Simulation summary

HSE06 predicts that F_O in amorphous In-Ga oxide (In:Ga = 1:1) (mean over sites) (remark: a learned potential made the glass; not checked against measurements; a lower hop is often missed; one hop doesn't show how mobile it is) has a minimum E_a for a single F hop (q = +1) of 1.25 eV.
HSE06 predicts that interstitial O in amorphous Ga-Zn oxide (Ga:Zn = 2:1) (mean over sites) (remark: a learned potential made the glass; not checked against measurements; a lower hop is often missed) has a lowest single-hop barrier (charge -2, the spare oxide ion moves on) of 0.98 eV.
HSE06 gives O at an interstitial site in amorphous In-Ga-Zn oxide (In:Ga:Zn = 1:1:2 at. ratio) (mean over 4 sites with 2 Ga + 2 Zn around the defect's anion) (remark: a learned potential made the glass; not checked against measurements; it may sooner change its charge at some sites; a lower hop is often missed) a lowest single-hop barrier (charge -2, the spare oxide ion moves on) of 1.31 eV.
HSE06 predicts that V_O defect in amorphous In-Sn oxide, In/Sn = 5/1 (mean over 4 sites with 3 In + 1 Sn around the O site) (remark: a learned potential made the glass; not checked against measurements) has a lowest vacancy hopping barrier for a single hop in the +2 charge state of 0.56 eV.
DD-PBE0 gives H interstitial in an amorphous In-Sn mixed oxide (In:Sn = 1:1 by moles of metal) (mean over sites) (remark: a learned potential made the glass; not checked against measurements) an E_m,min for one proton hop to another O, q = +1 of 0.80 eV.
HISS gives V_O defect in amorphous In-Y oxide, In/Y = 5/1 (mean over sites) (remark: a learned potential made the glass; not checked against measurements; only 6 of 12 sites gave a value; in r2SCAN it would probably ionise first at most sites; a larger cell would probably lower r2SCAN's barrier at most sites) a lowest vacancy hopping barrier for a single hop in the 0 charge state of 1.42 eV.
HSE06 (relaxed in HSE06) gives O interstitial in an amorphous In-Ga mixed oxide (In:Ga = 3:1 by moles of metal) (mean over sites) (remark: a learned potential made the glass; not checked against measurements; it may sooner change its charge at some sites; a lower hop is often missed) a lowest single-hop barrier (charge -2, the spare oxide ion moves on) of 0.90 eV.